We ran DFT (r2SCAN) on TaAgS$_{3}$ [P3$_{1}$] and found that its net magnetization is 0.00 μB/atom.
We ran HSE06 with spin-orbit coupling on BiLa$_{3}$S$_{3}$ [R3c] and found that its E$_{g}$,dir − E$_{g}$ (HSE06+SOC) is 0.00 eV and its decrease in the HSE06 bandgap on including SOC is 0.20 eV.
We ran DFT (r2SCAN) on the (210) surface of PaRu3B [Pm-3m] and found that its vacuum work function is 3.62 eV.
When Sc$_{3}$BSe$_{6}$ [C2/m] is calculated with r2SCAN+rVV10, the formation enthalpy is -1.45 eV atom⁻¹.
We ran DFT (r2SCAN) on AlIn$_{2}$MnO$_{6}$ [P$\bar{6}$m2] and found that its G-modulus is 82 GPa and its Young modulus is 217 GPa.
We ran r2SCAN+rVV10 on Nb$_{2}$S$_{5}$ [P2$_{1}$/m] and found that its formation enthalpy is -1.06 eV atom⁻¹.
We ran DFT (r2SCAN) on Ti$_{4}$La$_{2}$Ba$_{2}$H$_{3}$O$_{9}$ [P6$_{3}$/mmc] and found that its bulk modulus is 141 GPa.
We ran a photovoltaic cell's simulation (drift-diffusion, with HSE06's gap and AMSET on r2SCAN's bands) on BeCd$_{3}$Te$_{4}$ [I$\bar{4}$2m] (light: lamp, lifetime: 1, gap: HSE06, bands: semilocal) and found that its power conversion efficiency under lamp illumination is 30.4 %, its PV cell open circuit voltage under lamp irradiation is 0.86 V, its short-circuit photocurrent normalised to incident optical power from the lamp is 450 mA/W and its J–V curve fill factor under lamp irradiation is 79 %.
We ran PBEsol+DMFT at 600 K with a fixed double counting, paramagnetic on Hf4CoPd5Sn4 [P-42m] (double counting: fixed, bands: pbesol, kelvin: 600) and found that its E$_{g}$ (DMFT, paramagnetic) is 0.0 eV, its mass renormalisation factor within DMFT is 2.56, its electronic specific heat coefficient γ per formula unit from dynamical mean-field theory is 41.5 mJ/(mol K²), its largest dynamically screened local magnetic moment along a single axis in the paramagnetic phase (DMFT) is 1.18 μ_B and its maximum instantaneous local moment along a single axis (DMFT) is 1.64 μ_B.
We ran DFT (r2SCAN) on MgTi3N [Pm-3m] and found that its bulk modulus is 149 GPa.
We ran hybrid DFT (HSE06) on NiPb$_{2}$Si$_{2}$O$_{7}$Br [P4bm] and found that its formation enthalpy is -1.86 eV atom⁻¹.
We ran DFT (r2SCAN) on Ba3Zn3Bi4 [P63mc] and found that its net magnetization is 0.00 μB/atom.
When Sc4Se5 [P-1] is calculated with r2SCAN+rVV10, the formation enthalpy is -1.97 eV atom⁻¹.
When Cd$_{3}$Cu$_{2}$O$_{5}$ [Immm] is calculated with G₀W₀@HSE06, the smallest direct QP gap between same-spin bands from one-shot GW on HSE06 is 2.51 eV, the energy separation between spin-up and spin-down conduction band minima from one-shot GW on HSE06 is 0.00 eV, the HSE06+G0W0 band gap is 1.85 eV and the VBM spin splitting (G0W0, HSE06 starting point) is 0.00 eV.
When GaMnIr$_{2}$ [Fm$\bar{3}$m] is calculated with DFT (r2SCAN), the formation enthalpy is -0.50 eV atom⁻¹.
We ran DFT (r2SCAN) on the (001) face of Al$_{12}$Ni$_{7}$Na$_{10}$O$_{36}$ [C2/m] (remark: may be polar) and found that its γ$_{surf}$ is 1.78 J m-2.